Simulation summary

amorphous In-Ga-Zn oxide (In:Ga:Zn = 2:2:1), 98 O atoms, defect-free, quenched sample 7 by HSE06 on r2SCAN geometries (remark: such values missed their lab check; a learned potential made the glass) -> site-averaged absolute value of C_Q for ¹⁷O (all O sites) 3.97 MHz, average absolute ¹⁷O NQCC (C_Q) across the 55 sites bonded to 3 metal cations 4.96 MHz, average absolute ¹⁷O NQCC (C_Q) across the 43 sites bonded to 4 metal cations 2.71 MHz